{"formula": "reaction RhCp(CO)2* + H* → Rh(CO)2* + CpH* on Rh(100)", "xc": "optB88-vdW//rev-vdW-DF2", "remark": "the same calculation in rev-vdW-DF2 missed its lab check; an adsorbate's ring lies on the surface, and has nearly left its metal; the saddle is only one stage's, and another may be higher; DFT didn't follow the whole path", "barrier height from the separately adsorbed reactants [eV]": 1.00}
{"formula": "reaction Ir(hfac)(CO)2* + O* → Ir(CO)2* + CF3C(O)2CHC(CF3)O* on Ir(211) precovered with 5.5 O per nm²", "case": "1.82 nm² cell, hfac: hexafluoroacetylacetonate", "xc": "optB88-vdW//rev-vdW-DF2", "remark": "the same calculation in rev-vdW-DF2 missed its lab check on clean surfaces' barriers; the layer rearranges into a higher form than its reference, and a lower one may exist; the barrier may be too high, as the path starts above the reactants' lowest state; the search may have missed a lower arrangement of the layer; the barrier may be too low, as DFT didn't follow the whole path; DFT didn't follow the whole path", "barrier height from the separately adsorbed reactants [eV]": 1.17}